Compound; Symmetry; Method; ΔE_f [eV/atom]
Pd₂Co₅W; No. 69; MACE-MPA-0 (machine-learned potential); 0.10
ordered Al₀.₂Sc₀.₈N; No. 166; PET-OMat-S (machine-learned potential); -1.79
MoCu₂O₄; No. 15; r²SCAN; -1.41
AgFe₃Ti₈; No. 123; r²SCAN; -0.09